Calculated properties

formula & space group & case & functional & remark & result \\
\hline
a-InGaO (In:Ga = 3:1) & - & O atom (bonded to 3 In and 1 Ga; 3.79 Å from the defect) at interstitial H (charge -1; as a hydroxyl; nearest metals Ga at 2.3 Å, Ga at 2.4 Å, In at 2.8 Å, In at 3.0 Å and In at 3.1 Å) & HSE06 on r2SCAN geometries & such values missed their lab check; a learned potential made the glass; it may ionize in a larger cell; metals trap two of the electrons, and in HSE06 such forms are almost never as stable as charge +1 & NQCC C_Q for ¹⁷O -3.29 MHz \\
amorphous phase of In-Ga-Zn-O with 2:3:1 cation stoichiometry & - & O atom (bonded to 1 In, 2 Ga and 1 Zn; 3.07 Å from the defect) at an O vacancy holding two H (charge +2; as one H on metal and a hydroxyl; the missing O was bonded to 1 In and 2 Ga; nearest metals Ga at 1.9 Å, In at 1.9 Å, Ga at 3.1 Å, Ga at 3.2 Å and Ga at 3.6 Å) & HSE06 on r2SCAN geometries & such values missed their lab check; a learned potential made the glass; includes a lasting rearrangement of the glass & NQCC C_Q for ¹⁷O 3.80 MHz \\
gallium nitride & - & vacancy on the N sublattice complexed with a Li dopant on a Ga site, charge 0, spin 1/2, about Cs symmetry, nucleus: Ga with 3 N at 1.90 to 1.91 Å, with the most spin, mean of 2 alike & HSE06 hybrid DFT & this charge is never the stable one & ⁶⁹Ga nuclear quadrupole coupling eQV_zz/h 73.8 MHz; η_Q 0.04; Voronoi spin population of the atom 0.203 electrons; s-orbital spin population in the atom's PAW sphere 0.012 electrons; p-orbital spin population in the atom's PAW sphere 0.054 electrons; d contribution to the site's PAW-sphere spin magnetisation 0.008 electrons \\
magnesium oxide & - & H interstitial, M_tot = 1 μ_B at q = 0, M_tot = 0 μ_B at q = -1 & DD-r2SCAN & one charge is never the lowest (negative U); such barriers missed their lab check, and real ones can be far lower & height of the crossing point above the initial-state minimum in the configuration coordinate diagram, electron capture at q = 0 0.13 eV; Marcus barrier for electron capture in charge state 0 0.17 eV; classical barrier to hole trapping by the defect in charge state -1, from configuration-coordinate curves 2.06 eV; non-radiative hole-capture barrier by Marcus theory, starting from charge state -1 1.15 eV \\
Sr atom inserted into amorphous AlN & - & charge 0 e, most stable site in each amorphous cell, cell-averaged & HSE06 on r2SCAN geometries & not checked against measurements; a learned potential made the glass; the glass settled further in some cells & solution energy relative to a free Sr atom -0.38 eV \\
monoclinic HfO2 & P21/c & Sc on Hf's site next to W on Hf's site, charge 0, spin 1/2, about C1 symmetry, nucleus: O with 1 W at 2.13 Å and 3 Hf at 2.17 to 2.28 Å, 2.13 Å from the atom with the most spin & DD-PBE0 on HSE06 geometries & - & isotropic hyperfine parameter a for ¹⁷O -0.47 MHz; electron–nuclear dipolar coupling constant T for ¹⁷O (A∥ = A_iso + 2T) -5.11 MHz; nuclear quadrupole coupling constant of ¹⁷O -2.43 MHz; Voronoi spin population of the atom 0.039 electrons \\
NiAl & Pm-3m & randomly placed Ge atoms on Al sites, 25.0 per 100 lattice sites, or 50% of the Al sites & DFT (PBEsol) & - & typical Al–Al NN distance 2.83 angstrom; typical separation of Al from its nearest Ge neighbour 2.82 angstrom; typical separation of Al from its nearest Ni neighbour 2.47 angstrom; typical Ge–Ge NN distance 2.94 angstrom; typical separation of Ge from its nearest Ni neighbour 2.43 angstrom; typical Ni–Ni NN distance 2.78 angstrom \\
the reaction Ti(CH3CH(CH3)OH)(NH2)* → Ti(NH2)* + CH3CH(CH3)OH* on N/Ti-terminated TiN(100) & - & - & RPBE//rev-vdW-DF2 & only an estimate, as no saddle converged & activation energy from the adsorbed reactant 0.61 eV \\
gallium arsenide & - & vacancy on the As sublattice complexed with a Si dopant on an As site, M_tot = 1 μ_B at q = +1, M_tot = 0 μ_B at q = 0 & r2SCAN meta-GGA & one charge is never the lowest (negative U); one charge would lose its carrier to a band & offset ΔQ of the potential energy curve minima for charge states +1 and 0 9.01 amu^½ Å; largest atom displacement on changing charge state, +1/0 0.80 angstrom \\
p(2×2)-reconstructed Ge(100) slab (initially adsorbate-free, tilted dimers) with HCl added at an areal density of 3.1 nm⁻² & - & recoil ejection of Cl from the surface, PKA: outermost Cl with 1 Cl–Ge bond to the surface, E_PKA = 4.051 eV, direction: outward normal, cell: 1.28 nm², temperature: 0 K, one trajectory & r2SCAN molecular dynamics & - & restoring force on Cl at 13.11 fs 2.24 eV/Å; restoring force on Cl at 26.3 fs 1.88 eV/Å; restoring force on Cl at 41.7 fs 1.40 eV/Å; restoring force on Cl at 61.5 fs 0.75 eV/Å; restoring force on Cl at 87.9 fs 0.34 eV/Å \\
O vacancy with 2 N in place of 2 O beside it near the interface of amorphous SiO2 on β-Ga2O3(-201) & - & β-Ga₂O₃, 1.0 Å from interface 1 & HSE06 hybrid DFT & one site in one model; involves a charge at which two N have bonded as N2 or its anion; the defect moves or rebonds away from this site; includes a wider rearrangement of the stack; this method missed its lab check & (+4/+1) charge transition level above the VBM of β-Ga₂O₃ 2.14 eV \\
CH₃CH(CH₃)OH(ads) → CH₃C(CH₃)OH(ads) + H(ads) on Rh(111) at a F precoverage of 9.9 nm⁻² & - & cell cross-section 1.01 nm^2 & r2SCAN+rVV10//rev-vdW-DF2 & the same calculation in rev-vdW-DF2 missed its lab check on clean surfaces' barriers; the barrier may be too high, as the path starts above the reactants' lowest state; only an estimate, as no saddle converged; the slab's lower magnetic state isn't used & activation energy from the adsorbed reactant 1.13 eV; coverage-induced shift of the transition-state energy from its clean-surface value, both relative to the gas phase -0.47 eV \\
V_O defect in the interface region of a-HfO₂ on a-Al₂O₃ & - & 1.9 Å deep in a-Al₂O₃ from interface 1, bonded to 3 Al, for E_F at the valence band edge of a-HfO₂ and O₂ molecules as the reservoir & HSE06 hybrid DFT & one site in one model; not converged with the cell's size; a lower structure may be missing; not checked against measurements & formation energy of the defect with charge q = +2 -1.81 eV \\
2H-molybdenum ditelluride & P6₃/mmc & Sc dopant on a Mo site & r2SCAN+rVV10 & - & Bader charge of the Sc atom in charge state -1 1.52 e; Bader charge of the Sc atom in charge state -2 1.51 e; Bader charge of the Sc atom in charge state -3 1.49 e \\
Zn-substituted SiGe (F-43m, 1.56% Zn occupancy on the Si site, 3.7×10²⁰ cm⁻³) & - & ordered alloy, periodic dopants in charge state q = 0, undoped lattice parameters from r2SCAN, w/o SOC & r2SCAN meta-GGA & the same calculation in HSE06 missed its lab check & theoretical doping-induced band gap change between the host-like band edges -0.147 eV \\
amorphous phase of In-Ga-Zn-O with 3:1:1 cation stoichiometry & - & O atom (bonded to 4 In; 3.23 Å from the defect) at interstitial H (charge -1; as H on metal; nearest metals In at 1.7 Å, Ga at 2.4 Å, Ga at 2.9 Å, In at 2.9 Å and In at 3.2 Å) & HSE06 on r2SCAN geometries & such values missed their lab check; a learned potential made the glass; usually not the lowest form at this charge; the sign means little, as η is near 1 & NQCC C_Q for ¹⁷O 1.84 MHz \\